Calculated properties

Compound  Space group  Functional  Result
Pd4La2Si3P  #99  DFT-r2SCAN  number of electrons in occupied 5d states per La atom 2.2; barycentre of the filled part of the La 5d band referenced to the Fermi energy -2.73 eV; number of electrons in occupied 4f states per La atom 0.2; barycentre of the filled part of the La 4f band referenced to the Fermi energy -2.29 eV; number of electrons in occupied 4d states per Pd atom 9.2; barycentre of the filled part of the Pd 4d band referenced to the Fermi energy -3.59 eV
CsGdSiS4  P212121  r2SCAN+rVV10  number of electrons in occupied 3p states per S atom 4.8; occupied S 3p band centre relative to the VBM -1.75 eV
KLiPO3F·H2O  P21/c  DFT-r2SCAN  number of electrons in occupied 2p states per O atom 5.1; occupied O 2p band centre relative to the VBM -2.41 eV; number of electrons in occupied 2p states per F atom 5.6; occupied F 2p band centre relative to the VBM -5.00 eV
Na3Li3V2F12  R-3c  r2SCAN+U  number of electrons in occupied 3d states per V atom 2.9; occupied V 3d band centre relative to the VBM -2.41 eV; number of electrons in occupied 2p states per F atom 5.7; occupied F 2p band centre relative to the VBM -4.71 eV
GaPt2Ge  #59  DFT-r2SCAN  number of electrons in occupied 5d states per Pt atom 8.9; barycentre of the filled part of the Pt 5d band referenced to the Fermi energy -4.01 eV; number of electrons in occupied 4s states per Ga atom 1.3; barycentre of the filled part of the Ga 4s band referenced to the Fermi energy -6.83 eV; number of electrons in occupied 4p states per Ga atom 2.0; barycentre of the filled part of the Ga 4p band referenced to the Fermi energy -4.03 eV
KRb3Cs4Br8  #166  r2SCAN+rVV10  number of electrons in occupied 5p states per Cs atom 6.0; occupied Cs 5p band centre relative to the VBM -6.30 eV; number of electrons in occupied 4p states per Rb atom 6.0; occupied Rb 4p band centre relative to the VBM -8.67 eV; number of electrons in occupied 3p states per K atom 6.0; occupied K 3p band centre relative to the VBM -11.53 eV
LiPb2BiSe4  P2/m  r2SCAN+rVV10  number of electrons in occupied 4p states per Se atom 4.7; occupied Se 4p band centre relative to the VBM -2.41 eV
KCs5H6  #12  r2SCAN+rVV10  number of electrons in occupied 5p states per Cs atom 6.0; occupied Cs 5p band centre relative to the VBM -8.39 eV; number of electrons in occupied 3p states per K atom 6.0; occupied K 3p band centre relative to the VBM -13.44 eV; number of electrons in occupied 1s states per H atom 1.6; occupied H 1s band centre relative to the VBM -0.65 eV
PdIrSc2  #123  DFT-r2SCAN  number of electrons in occupied 3d states per Sc atom 1.8; barycentre of the filled part of the Sc 3d band referenced to the Fermi energy -2.94 eV; number of electrons in occupied 5d states per Ir atom 8.1; barycentre of the filled part of the Ir 5d band referenced to the Fermi energy -3.30 eV; number of electrons in occupied 4d states per Pd atom 9.3; barycentre of the filled part of the Pd 4d band referenced to the Fermi energy -3.71 eV
Cu5Zn  C2/m  DFT-r2SCAN  number of electrons in occupied 3d states per Cu atom 9.8; barycentre of the filled part of the Cu 3d band referenced to the Fermi energy -3.16 eV; number of electrons in occupied 3d states per Zn atom 10; barycentre of the filled part of the Zn 3d band referenced to the Fermi energy -7.74 eV
GaTaHf  #69  DFT-r2SCAN  number of electrons in occupied 4p states per Ga atom 2.5; barycentre of the filled part of the Ga 4p band referenced to the Fermi energy -2.85 eV
MgHfPt  P4/nmm  DFT-r2SCAN  number of electrons in occupied 5d states per Hf atom 3.0; barycentre of the filled part of the Hf 5d band referenced to the Fermi energy -2.82 eV; number of electrons in occupied 5d states per Pt atom 9.0; barycentre of the filled part of the Pt 5d band referenced to the Fermi energy -4.23 eV
Pa2LiKS5  #140  DFT-r2SCAN  number of electrons in occupied 3p states per K atom 6.0; occupied K 3p band centre relative to the VBM -14.76 eV; number of electrons in occupied 6d states per Pa atom 2.5; number of electrons in occupied 5f states per Pa atom 1.7; occupied Pa 5f band centre relative to the VBM -1.87 eV; number of electrons in occupied 3p states per S atom 4.6
Ca2AgSn5  I-42m  DFT-r2SCAN  number of electrons in occupied 4d states per Ag atom 9.8; barycentre of the filled part of the Ag 4d band referenced to the Fermi energy -4.99 eV; number of electrons in occupied 5s states per Sn atom 1.7; barycentre of the filled part of the Sn 5s band referenced to the Fermi energy -7.09 eV; number of electrons in occupied 5p states per Sn atom 2.9; barycentre of the filled part of the Sn 5p band referenced to the Fermi energy -2.74 eV
Pt6MnMg  #123  DFT-r2SCAN  number of electrons in occupied 3d states per Mn atom 5.5; barycentre of the filled part of the Mn 3d band referenced to the Fermi energy -2.85 eV; number of electrons in occupied 5d states per Pt atom 9.0; barycentre of the filled part of the Pt 5d band referenced to the Fermi energy -3.41 eV
Al3ZnSc2  #25  DFT-r2SCAN  number of electrons in occupied 3d states per Sc atom 2.0; barycentre of the filled part of the Sc 3d band referenced to the Fermi energy -1.65 eV; number of electrons in occupied 3d states per Zn atom 9.9; barycentre of the filled part of the Zn 3d band referenced to the Fermi energy -7.56 eV; number of electrons in occupied 3p states per Al atom 2.5; barycentre of the filled part of the Al 3p band referenced to the Fermi energy -2.98 eV
MnHgTeO6  #149  r2SCAN+U  number of electrons in occupied 5p states per Te atom 1.2; occupied Te 5p band centre relative to the VBM -5.53 eV; number of electrons in occupied 2p states per O atom 5.0; occupied O 2p band centre relative to the VBM -2.86 eV
Cu3Pt3Ti2  #155  DFT-r2SCAN  number of electrons in occupied 3d states per Ti atom 2.9; barycentre of the filled part of the Ti 3d band referenced to the Fermi energy -2.49 eV; number of electrons in occupied 5d states per Pt atom 9.0; barycentre of the filled part of the Pt 5d band referenced to the Fermi energy -3.91 eV; number of electrons in occupied 3d states per Cu atom 9.7; barycentre of the filled part of the Cu 3d band referenced to the Fermi energy -2.96 eV
Sr2Pt2GaAl  Ibam  DFT-r2SCAN  number of electrons in occupied 3p states per Al atom 2.2; barycentre of the filled part of the Al 3p band referenced to the Fermi energy -3.52 eV
CaIn2TiO6  R3  DFT-r2SCAN  number of electrons in occupied 2p states per O atom 5.0; occupied O 2p band centre relative to the VBM -1.75 eV
C10H18CoN2O8  #14  r2SCAN+rVV10  number of electrons in occupied 2p states per C atom 2.6; occupied C 2p band centre relative to the VBM -6.82 eV; number of electrons in occupied 2p states per O atom 4.8; occupied O 2p band centre relative to the VBM -5.29 eV
K3Tl3RuO8  C2/m  DFT-r2SCAN  number of electrons in occupied 3p states per K atom 5.9; barycentre of the filled part of the K 3p band referenced to the Fermi energy -13.64 eV; number of electrons in occupied 6s states per Tl atom 0.9; barycentre of the filled part of the Tl 6s band referenced to the Fermi energy -6.17 eV; number of electrons in occupied 6p states per Tl atom 0.7; barycentre of the filled part of the Tl 6p band referenced to the Fermi energy -4.22 eV
Rb4OBrCl  Cmcm  r2SCAN+rVV10  number of electrons in occupied 3p states per Cl atom 5.8; occupied Cl 3p band centre relative to the VBM -4.37 eV
SnInTe3  #12  r2SCAN+rVV10  number of electrons in occupied 5s states per In atom 1.2; barycentre of the filled part of the In 5s band referenced to the Fermi energy -5.66 eV; number of electrons in occupied 5p states per In atom 1.7; number of electrons in occupied 5s states per Sn atom 1.6; barycentre of the filled part of the Sn 5s band referenced to the Fermi energy -6.83 eV; number of electrons in occupied 5p states per Sn atom 2.1